Calculated properties

According to r²SCAN with semicore states, an O atom (bonded to 1 In, 1 Ga and 2 Zn at 1.87 to 2.33 Å) in a-In–Ga–Zn–O with cation ratio In:Ga:Zn = 2:2:1 (defect-free, quenched sample 6) (remark: such values missed their lab check; a learned potential made the glass) has a ¹⁷O quadrupole coupling C_Q (eQV_zz/h) of 4.07 MHz.

According to r²SCAN+rVV10, the reaction F(g) → F(surface) on diamond(100)(2×1) + 4.0 F/nm², adsorbed on the bare symmetric-dimer surface (1.01 nm² cell) (remark: this method missed its lab check on metals; r2SCAN+rVV10's magnetism here may be an artefact) has a mean reaction energy between zero coverage and this coverage of -4.84 eV.